DFT results

GaNb3N6 (P-3m1) | r2SCAN (remark: the magnetic order is undecided) | maximum on-site magnetic moment 0.08 μ_B | μ_0M_s 0.02 T | absolute spin polarisation at the Fermi level 62 %
RbNdNb2O6 (Pmma), spin-paired calculation | r2SCAN | density ρ 6.46 g/cm3 | DOS at the Fermi level 0.323 per eV per atom
CrIr (Pmma) | r2SCAN | density ρ 15.08 g/cm3 | E_coh 5.56 eV atom⁻¹ | DOS at the Fermi level 0.526 per eV per atom
Ge2S3F2 (C222_1) | r2SCAN+rVV10 | mean atomic volume 20 A^3/atom